At the HSEsol level, Ac2PH2Br in P-3m1 shows a computed widest gap near the Fermi level of 2.159 eV and a computed gap between filled and empty levels of 2.159 eV.
At the optB86b-vdW level, an iodine atom occupying a sulfur lattice site (next to 3 Hg and 1 Mg) in Hg2MgS3 in Cmc2_1 (1-in-18 replacement) shows a computed widest gap near the Fermi level of 0.686 eV and a computed gap between filled and empty levels of 0.000 eV.
At the r²SCAN level, a cobalt atom occupying a manganese lattice site in MnLi2Br5 in Cm (1-in-4 replacement) shows a computed widest gap near the Fermi level of 0.635 eV and a computed gap between filled and empty levels of 0.635 eV.
At the WC level, Be3Sr3LiB3O9F4 in R3m shows a computed widest gap near the Fermi level of 4.970 eV and a computed gap between filled and empty levels of 4.970 eV.